Simulation summary

According to HSE06 hybrid DFT, an O-on-F substitution (O_F) (site 1 of 3) in NiBF₅ (space group C2/c, #15) (substitution level 1/20) (remark: not the ground state; doubtful: it includes the strain energy of another functional's geometry) has a substitution energy E_sub of 3.26 eV.
At the HSE06 hybrid DFT level, MgTeMoO₆ (space group P2₁2₁2, #18) shows a computed electronic band gap of 4.18 eV.
According to optB88-vdW, the neutral Al vacancy (V_Al) (next to 9 Al and 2 Mn) in MnCoAl₁₂ (space group Amm2, #38) (28-atom simulation cell) has an electronic density of states near the Fermi level (within about 0.4 eV) of 0.361 states/eV per atom.
At the DFT (PBEsol) level, KReCl₆ (space group Fm3̄m, #225) shows an electronic density of states near the Fermi level (within about 0.4 eV) of 0.521 states/eV per atom, a spin polarization P close to the Fermi level of 95.02 % and a highest spin moment of any atom of 1.372 μB.
At the PBEsol+DMFT level, Zr₄VIrGa₂ (space group I4/mmm, #139) shows a computed electronic band gap of 0.00 eV.
According to SCAN+rVV10, the neutral Tl vacancy (V_Tl) (12-fold site) in Tl₅Te₂Br (space group I4/mcm, #140) (32-atom supercell, referenced to the pure elements) (remark: doubtful: it includes the strain energy of another functional's geometry) has a formation enthalpy of 1.18 eV.
According to HSE06 hybrid DFT, a Hf-on-vanadium substitution (Hf_V) (site 1 of 2) in CaZrV₂O₈ (space group I4̄m2, #119) (substitution level 1/6) has a substitution energy E_sub of 1.90 eV.
At the DFT (PBEsol) level, the In₂AlAs₃(101̄0) surface (space group P6₃mc, #186) (10.9 Å thin film) shows a surface formation energy of 0.51 J/m^2.
According to DFT-LDA, a Pd-on-Ta substitution (Pd_Ta) (site 1 of 2) in triclinic BiTaO₄ (substitution level 1/4) (remark: doubtful: the moment doesn't fit the electron count, so bands are partly filled on this k-mesh) has a net spin magnetisation per cell of 0.589 μB and a highest spin moment of any atom of 0.112 μB.
At the r²SCAN+SOC level, the TiAlNb₂C₄(010) surface (space group C2/m, #12) (7.7 Å thin film) shows an electronic density of states near the Fermi level (within about 0.2 eV) of 0.314 states/eV per atom.
At the r2SCAN meta-GGA level, an As-on-Si substitution (As_Si) in MgLaPdSi₂ (space group I4̄m2, #119) (substitution level 1/10) shows a lattice parameter a of 4.233 Å, a c-axis lattice parameter of 10.85 Å, an average of the 5 shortest interatomic distances from the doping site of 2.659 Å and a relative change in volume per atom of 0.517 %.
At the HSE06 hybrid DFT level, CrRh₃ (space group Pm3̄m, #221) shows an electronic density of states near the Fermi level (within about 0.4 eV) of 0.759 states/eV per atom, a spin polarization P close to the Fermi level of 18.53 % and a highest spin moment of any atom of 3.361 μB.
At the PBEsol+DMFT level, CaPdTeO₆ (space group P312, #149) shows a max. long-lived d moment (PM state) of 0.027 μB and a largest equal-time local magnetic moment of any d shell of 1.099 μB.
According to DFT-LDA, the neutral Mg vacancy (V_Mg) (site 2 of 3) in Mg₃CdZn₂S₆ (space group R3m, #160) (48-atom supercell, referenced to the pure elements) (remark: doubtful: it includes the strain energy of another functional's geometry) has a formation enthalpy of 6.11 eV.
According to r2SCAN meta-GGA, the double perovskite Ca₂ScSbO₆(010) surface (8.5 Å thin film) has a surface formation energy of 1.52 J/m^2.
At the r2SCAN meta-GGA level, NbZnGa (space group P4/nmm, #129) shows an electronic density of states near the Fermi level (within about 0.2 eV) of 0.214 states/eV per atom.